Calculated properties

With rev-vdW-DF2//r²SCAN+rVV10, we obtain for the reaction Al* + DME(g) → Al(DME)* (DME = 1,2-dimethoxyethane) at a top Al atom (originally bonded to 6 F) on α-AlF3(01-12) at its sixfold site (1.92 nm² cell) (remark: not checked against measurements) a reaction energy of the ligand's uptake of -2.28 eV.